Within r2SCAN, the bound Cl–vacancy pair, with the vacancy on the W site, in W2C [P-31m] (Cl with 3 W and 5 C neighbors, host C shifted to off-lattice positions) is found to have a minimum Cl-W distance of 2.35 Å, a minimum Cl-C distance of 2.73 Å, a d(Cl–V_W) with the vacancy at the nearest ideal W site of 1.00 Å and an off-centre distance of Cl from the nearest C vacancy site of 1.9 Å.